Crystal, Symmetry, Method, Conduction-band effective mass [m₀]
Mg₂HfGeO₆, R3, vdW-DF-cx, 0.45